| compound | space group | functional | density of states within about 0.4 eV of the Fermi level [states/eV per atom] |
|---|---|---|---|
| ZnRu2YLa | #8 | HISS | 0.419 |